- intermetallic Sr₃LiAu₂Sn₃ (No. 155): DFT (r2SCAN) (remark: doubtful: the cell and its end members may not have kept one structure) mixing energy relative to SrLiSn and SrAuSn in the P-6m2 structure 10.05 meV atom⁻¹
- intermetallic Sr₃Li₂AuSn₃ (No. 155): DFT-PBEsol (remark: doubtful: the cell and its end members may not have kept one structure) mixing energy relative to SrLiSn and SrAuSn in the P-6m2 structure 7.277 meV atom⁻¹